DFT results

According to GGA-PBEsol, the band of the rock of CH3 bonded to Si (mixed with the antisymmetric Si-C stretch of CH3 bonded to Si; motion of the slab's own bonds; the 3rd highest in wavenumber of 3 such; 2 modes per cell) at the reacting site before the step O-SiMe3* + ZrCp(NMe2)3 → O-Zr(C5H5)(NMe2)2* + SiMe3(NMe2) (earlier: SiMe3(NMe2) binds at O-H and loses NMe2 as HNMe2) on Q³ α-cristobalite SiO2(101) surface (4.9 SiOH nm⁻²) (A_cell = 1.6 nm²) (remark: such values missed their lab check in r2SCAN+rVV10; less sure, as it couples to atoms that were held) has an intensity-weighted mean harmonic frequency of 641 1/cm.